Calculated properties

formula  space group  functional  result
MoFeP  P-62m  r²SCAN  electrons per atom (filled shells, Mo 4d) 5.5; band centre from the Fermi level (filled shells, Mo 4d) -3.05 eV; electrons per atom (filled shells, Fe 3d) 6.9; band centre from the Fermi level (filled shells, Fe 3d) -2.36 eV; electrons per atom (filled shells, P 3p) 3.5; band centre from the Fermi level (filled shells, P 3p) -5.65 eV
AgTe2Se4  P-1  r²SCAN+rVV10  electrons per atom (filled shells, Ag 4d) 9.8; band centre from the Fermi level (filled shells, Ag 4d) -4.14 eV; electrons per atom (filled shells, Te 5s) 2.0; band centre from the Fermi level (filled shells, Te 5s) -11.56 eV; electrons per atom (filled shells, Te 5p) 3.4; electrons per atom (filled shells, Se 4p) 4.4
Ga6RhY2  No. 164  r²SCAN  electrons per atom (filled shells, Ga 4p) 2.1; band centre from the Fermi level (filled shells, Ga 4p) -3.48 eV
FeNdSi2  No. 63  r²SCAN  electrons per atom (filled shells, Nd 5d) 2.4; band centre from the Fermi level (filled shells, Nd 5d) -2.69 eV; electrons per atom (filled shells, Fe 3d) 6.9; band centre from the Fermi level (filled shells, Fe 3d) -2.35 eV; electrons per atom (filled shells, Si 3p) 2.9; band centre from the Fermi level (filled shells, Si 3p) -3.56 eV
InAu10Ba  No. 47  r²SCAN  electrons per atom (filled shells, Ba 5p) 6.0; band centre from the Fermi level (filled shells, Ba 5p) -13.79 eV; electrons per atom (filled shells, Au 5d) 9.8; band centre from the Fermi level (filled shells, Au 5d) -4.50 eV; electrons per atom (filled shells, In 5s) 1.7; band centre from the Fermi level (filled shells, In 5s) -4.68 eV
Ce2RbSe3  No. 194  r²SCAN+rVV10  electrons per atom (filled shells, Rb 4p) 6.0; band centre from the Fermi level (filled shells, Rb 4p) -12.35 eV; electrons per atom (filled shells, Ce 5d) 1.9; electrons per atom (filled shells, Ce 4f) 1.2; band centre from the Fermi level (filled shells, Ce 4f) -0.70 eV; electrons per atom (filled shells, Se 4p) 4.7
PuAuTlTe3  No. 63  r²SCAN+rVV10  electrons per atom (filled shells, Pu 5f) 5.3; band centre from the valence band top (filled shells, Pu 5f) -1.32 eV; electrons per atom (filled shells, Te 5s) 1.7; band centre from the valence band top (filled shells, Te 5s) -10.90 eV; electrons per atom (filled shells, Te 5p) 4.2; band centre from the valence band top (filled shells, Te 5p) -2.29 eV
Ba2AuS  Pmmn  r²SCAN+rVV10  electrons per atom (filled shells, Ba 5p) 6.0; band centre from the Fermi level (filled shells, Ba 5p) -14.24 eV; electrons per atom (filled shells, Au 5d) 9.9; band centre from the Fermi level (filled shells, Au 5d) -4.83 eV; electrons per atom (filled shells, S 3p) 5.5; band centre from the Fermi level (filled shells, S 3p) -3.41 eV
Al10Pd2Ca  No. 63  r²SCAN  electrons per atom (filled shells, Pd 4d) 9.3; band centre from the Fermi level (filled shells, Pd 4d) -4.89 eV; electrons per atom (filled shells, Al 3p) 2.2; band centre from the Fermi level (filled shells, Al 3p) -4.36 eV
V4W2Ga3C3  C2/c  r²SCAN  electrons per atom (filled shells, Ga 4p) 2.3; band centre from the Fermi level (filled shells, Ga 4p) -3.83 eV; electrons per atom (filled shells, C 2p) 3.3; band centre from the Fermi level (filled shells, C 2p) -5.42 eV
NpKCsCl6  No. 163  r²SCAN+U  electrons per atom (filled shells, Cs 5p) 6.0; band centre from the valence band top (filled shells, Cs 5p) -6.29 eV; electrons per atom (filled shells, K 3p) 6.0; band centre from the valence band top (filled shells, K 3p) -11.98 eV; electrons per atom (filled shells, Np 6d) 2.1; electrons per atom (filled shells, Np 5f) 3.8
Pd3NiHf3As4  No. 6  r²SCAN  electrons per atom (filled shells, Hf 5d) 3.0; band centre from the Fermi level (filled shells, Hf 5d) -3.35 eV; electrons per atom (filled shells, Ni 3d) 8.9; band centre from the Fermi level (filled shells, Ni 3d) -2.20 eV; electrons per atom (filled shells, Pd 4d) 9.2; band centre from the Fermi level (filled shells, Pd 4d) -3.98 eV
BaRuZn2Ga  P4/mmm  r²SCAN  electrons per atom (filled shells, Ba 5p) 6.0; band centre from the Fermi level (filled shells, Ba 5p) -13.85 eV; electrons per atom (filled shells, Ru 4d) 7.9; band centre from the Fermi level (filled shells, Ru 4d) -1.89 eV; electrons per atom (filled shells, Zn 3d) 10; band centre from the Fermi level (filled shells, Zn 3d) -6.83 eV
NbVW  Imma  r²SCAN  electrons per atom (filled shells, Nb 4d) 4.1; band centre from the Fermi level (filled shells, Nb 4d) -2.02 eV; electrons per atom (filled shells, V 3d) 3.9; band centre from the Fermi level (filled shells, V 3d) -1.73 eV; electrons per atom (filled shells, W 5d) 5.0; band centre from the Fermi level (filled shells, W 5d) -2.52 eV
SnFe2MnN  No. 123  r²SCAN  electrons per atom (filled shells, Sn 5p) 3.2; band centre from the Fermi level (filled shells, Sn 5p) -3.95 eV; electrons per atom (filled shells, N 2p) 4.4; band centre from the Fermi level (filled shells, N 2p) -6.30 eV
Ni4Zr2HfP4  No. 6  r²SCAN  electrons per atom (filled shells, P 3p) 3.8; band centre from the Fermi level (filled shells, P 3p) -4.68 eV
AlZn2Au4Sc  No. 166  r²SCAN  electrons per atom (filled shells, Al 3p) 2.7; band centre from the Fermi level (filled shells, Al 3p) -4.64 eV
Mg4MoPt15  P4/mmm  r²SCAN  electrons per atom (filled shells, Mo 4d) 5.1; band centre from the Fermi level (filled shells, Mo 4d) -3.58 eV; electrons per atom (filled shells, Pt 5d) 9.0; band centre from the Fermi level (filled shells, Pt 5d) -3.47 eV
AlPt3Ti  No. 15  r²SCAN  electrons per atom (filled shells, Ti 3d) 2.8; band centre from the Fermi level (filled shells, Ti 3d) -2.88 eV; electrons per atom (filled shells, Pt 5d) 9.0; band centre from the Fermi level (filled shells, Pt 5d) -3.96 eV; electrons per atom (filled shells, Al 3p) 2.4; band centre from the Fermi level (filled shells, Al 3p) -4.41 eV
MnTa3B7  No. 63  r²SCAN  electrons per atom (filled shells, Ta 5d) 3.9; band centre from the Fermi level (filled shells, Ta 5d) -4.54 eV; electrons per atom (filled shells, Mn 3d) 5.9; band centre from the Fermi level (filled shells, Mn 3d) -2.52 eV; electrons per atom (filled shells, B 2p) 2.6; band centre from the Fermi level (filled shells, B 2p) -6.35 eV
PdRhGe  No. 62  r²SCAN  electrons per atom (filled shells, Rh 4d) 8.4; band centre from the Fermi level (filled shells, Rh 4d) -2.62 eV; electrons per atom (filled shells, Pd 4d) 9.3; band centre from the Fermi level (filled shells, Pd 4d) -3.08 eV; electrons per atom (filled shells, Ge 4s) 1.4; band centre from the Fermi level (filled shells, Ge 4s) -9.60 eV
BaCu2Te2  Pnma  r²SCAN+rVV10  electrons per atom (filled shells, Te 5p) 5.1; band centre from the valence band top (filled shells, Te 5p) -3.45 eV
C7H4O3S  No. 14  r²SCAN+rVV10  electrons per atom (filled shells, C 2p) 2.6; band centre from the valence band top (filled shells, C 2p) -5.56 eV; electrons per atom (filled shells, H 1s) 0.6; band centre from the valence band top (filled shells, H 1s) -6.67 eV; electrons per atom (filled shells, O 2p) 4.5; band centre from the valence band top (filled shells, O 2p) -5.31 eV
SrCo2As2O8  No. 2  r²SCAN+U  electrons per atom (filled shells, Co 3d) 7.2; band centre from the valence band top (filled shells, Co 3d) -2.48 eV; electrons per atom (filled shells, As 4s) 0.5; band centre from the valence band top (filled shells, As 4s) -9.01 eV; electrons per atom (filled shells, As 4p) 1.2; band centre from the valence band top (filled shells, As 4p) -5.38 eV